First-principles data

crystal	case	theory	remark	infrared intensity I$_{⊥}$ (per cell, field perpendicular to the surface plane) [km/mol]
SiO$_{2}$(101) (α-cristobalite, 4.9 single silanols/nm²)	band of the bend of OH bonded to Si (mixed with the Si-O stretch of OH bonded to Si; the lower in wavenumber of 2 such; 3 modes per cell) at the reacting site before the step O-MoOCl3* + H → O-MoOCl2* + HCl (earlier: MoOCl4 binds at O-H and loses Cl as HCl), 1.6 nm² cell	r²SCAN+rVV10	not checked against measurements	100